{"compound": "Zr3TiO8", "space_group": "Cmmm", "system": "(010)-oriented surface, film thickness 10.2 Å", "method": "SG4", "EA [eV]": 4.84}
{"compound": "AuAlS2", "space_group": "C2/c", "system": "(001)-oriented surface, film thickness 8.8 Å", "method": "HSE", "EA [eV]": 3.42}